When the reaction SiBr2I* → SiBrI* + Br* on Si-terminated hexagonal MoSi2(10-11) is calculated with RPBE//rev-vdW-DF2 (remark: not checked against measurements; the surface itself rearranges), the reaction energy relative to isolated adsorbed species, without coadsorbate interactions is -0.71 eV. We ran r2SCAN ΔSCF on r2SCAN+rVV10 geometries on a C atom (bonded to 3 H and N; one of 8 alike) of intact adsorbed Zr(NMe2)4 on pristine Ir(111) (coverage 0.98 per nm²) (remark: not checked against measurements) and found that its ΔBE(C 1s) vs. C bonded to 3 H and N in Zr(NMe2)4(g), after adding the work function Φ of the adsorbate-free surface is -0.78 eV, its initial-state part of the C 1s shift (relative to C bonded to 3 H and N in gaseous Zr(NMe2)4, after adding the adsorbate-free surface's work function) is 1.50 eV and its final-state (screening) part of the C 1s shift (relative to C bonded to 3 H and N in gaseous Zr(NMe2)4, after adding the adsorbate-free surface's work function) is -2.28 eV. When an adsorbate layer of N(CH<sub>3</sub>)<sub>2</sub> on Al<sub>3</sub>Ti(110) with Al termination (1.4 nm² cell) is calculated with rev-vdW-DF2 (remark: not checked against measurements), the average formation energy per adsorbate at a coverage of 5.7 nm⁻², relative to gas-phase CH<sub>4</sub>, NH<sub>3</sub> and H<sub>2</sub> is 1.37 eV and the average formation energy per adsorbate at a coverage of 6.4 nm⁻², relative to gas-phase CH<sub>4</sub>, NH<sub>3</sub> and H<sub>2</sub> is 1.64 eV. When interstitial Al in HfO2 (Pca21) is calculated with G0W0@r2SCAN + r2SCAN relaxation energies (remark: a lower state may be missing; the host's gap may be too narrow; the carriers probably lie mostly on the host's atoms; not converged with the cell's size; not checked against measurements), the charge-state transition level (+/-) referenced to the VBM is 5.27 eV. We ran r2SCAN + SOC on N6 Nb5 (P6<sub>3</sub>/mcm, no. 193) (r2SCAN structure) and found that its product of bulk resistivity and electron mean free path for current along a, with constant mean free path is 21.1 ×10⁻¹⁶ Ω m², its resistivity–mean free path product for transport along c, constant-λ approximation is 15.1 ×10⁻¹⁶ Ω m² and its ρ<sub>0λ</sub> from the directionally averaged conductivity in the constant-mean-free-path approximation is 18.6 ×10⁻¹⁶ Ω m². We ran r²SCAN on a defect pair of titanium on the aluminum site and carbon on the nitrogen site in 2H-aluminium nitride (in its lowest form at each charge) (remark: not checked against measurements) and found that its charge-state -1 relaxation volume, Fermi level pinned to the valence band edge is 8.6 Å^3, its charge-state -1 relaxation volume, Fermi level pinned to the conduction band edge is 1.9 Å^3, its change in formation energy per unit tensile biaxial strain in the (001) plane for charge state -1 with the Fermi level at the valence band maximum is -311 meV/%, its dE_f/dε for uniaxial stress ∥ [100] (ε > 0 in tension, q = -1, E<sub>F</sub> = E<sub>VBM</sub>, min. over orientations) is -128 meV/% and its maximum strain derivative of the defect formation energy over orientations, uniaxial tension along [100], charge state -1, Fermi level at the VBM is -103 meV/%. When the zirconium interstitial in hexagonal lanthanum sesquioxide (in the lowest form on its migration path) is calculated with HSE06 (remark: not checked against measurements), the lowest principal value of the force dipole tensor at defect charge q = +4, Fermi level at the top of the valence band (positive when it dilates the crystal) is 13.5 eV, the middle of the three eigenvalues of the elastic dipole P, charge state q = +4, Fermi level pinned at the VBM, P > 0 for expansion is 15.4 eV and the maximum eigenvalue of the elastic dipole tensor P<sub>ij</sub> for q = +4 and E<sub>F</sub> = E<sub>VBM</sub> (positive = expansive) is 38.7 eV. When a free-standing (010) film of 5 cation layers cut from polar orthorhombic (Pca21) Hf0.5Zr0.5O2 (polar axis c, Hf and Zr in alternate planes, bare) is calculated with r2SCAN+rVV10 (remark: not checked against measurements), the surface stress f<sub>xx</sub> (x along the 5.06 Å cell edge, tensile > 0) is 1.08 N/m, the tension-positive surface stress at right angles to the cell's 5.06 Å side is 1.93 N/m and the absolute off-diagonal component of the surface stress tensor, with one axis along the 5.06 Å cell edge is 2.58 N/m. When aqueous C6H20N4²⁺ (singlet, protonated at amine N ×2; ligand, in any protonation state: triethylenetetramine) is calculated with ωB97M-V/SMD//B3LYP-D4 with no outer waters, the IAO charge on the most negative donor atom is -0.68 e and the IAO charge on the most positive H is 0.378 e. We ran r2SCAN-D4//ωB97X-D3(BJ) on gaseous Si2HCl5 (name: pentachlorodisilane) (remark: this method's mean absolute error is over its lab check's limit) and found that its vertical IE is 9.98 eV and its AEA is 1.23 eV. When zirconium on the aluminum site in nickel monoaluminide (NiAl) (Pm-3m, no. 221) is calculated with r²SCAN, the Zr Bader charge is 1.47 e, the magnetic moment on the Zr atom is 0.0 μB, the V<sub>rel</sub> is 10.6 Å^3, the shortest Zr-Ni interatomic distance is 2.56 Å and the shortest Zr-Al interatomic distance is 2.92 Å. When the reaction Cu(iPr-amd)* + H* → Cu* + HiPr-amd* on Al-terminated θ-CuAl2(001) (HiPr-amd: N,N'-diisopropylacetamidine, iPr-amd: N,N'-diisopropylacetamidinate) is calculated with harmonic transition-state theory on RPBE//rev-vdW-DF2 (remark: the surface itself rearranges; the saddle is only one stage's, and another may be higher; DFT didn't follow the whole path), the common logarithm of the rate constant of the back reaction in s⁻¹ per site, at 300 °C and unit coverages is 8.5.